The Sb_{Ga} defect (site 1 of 2) in alpha′-gallium(III) sulfide (Cc) (site fraction 1/24) was studied in HSE06 hybrid DFT, where its substitution energy equals 2.4 eV.

A neutral Mo vacancy (site 2 of 4) in Mo15Co (Pm-3m) (32-atom cell) was studied in r2SCAN meta-GGA (remark: doubtful), where its net spin moment of the cell equals 4.287 μB.

The C_{B} defect in YPt6B2 (P-31m) (site fraction 1/6) was studied in PET-OMAD-S (machine-learned potential), where its substitution energy equals 2.2 eV.

Within GGA-PBEsol, the Ba2SrAg(100) surface (Pnma) (4.2-Å-thick slab) is found to have a work function of 2.3 eV.

Within rev-vdW-DF2, the PtPdTeSe3(010) surface (Pc) (6.0-Å-thick slab) (remark: doubtful: it includes the strain energy of another functional's geometry) is found to have a surface energy of 0.7 J/m2.

the LaNiBi(110) surface (F-43m) (4.7-Å-thick slab) was studied in HSEsol, where its electron affinity equals 2.4 eV.

The neutral V_{Mg} defect in MgCdZn2O4 (P2/m) (32-atom host supercell, chemical potentials taken from the elemental phases) was studied in r²SCAN-L (remark: doubtful: it includes the strain energy of another functional's geometry), where its formation energy equals 6.1 eV.

Within HSE06 hybrid DFT, a neutral Al vacancy (site 5 of 6) in Ru4IrNiAl6 (P4mm) (48-atom cell, from the pure elements) (remark: doubtful: it includes the strain energy of another functional's geometry) is found to have a formation energy of 5.7 eV.

Within GGA-PBEsol, the (110) surface of Zr4TiZn5 (P4/mmm) (4.6 Å film) is found to have a surface energy of 1.9 J/m2.

The In_{Mg} defect in chalcopyrite MgSnSb2 (site fraction 1/10) was studied in MACE-MPA-0 (machine-learned potential), where its substitution energy equals 0.4 eV.

Within HSE06 hybrid DFT, the Ca2AgIn(110) surface (Fm-3m) (5.3-Å-thick slab) is found to have a work function of 3.1 eV.

The Cu_{In} defect (site 1 of 2) in monoclinic indium vanadate (C2/m) (site fraction 1/4) was studied in GGA-PBEsol, where its substitution energy equals 4.1 eV.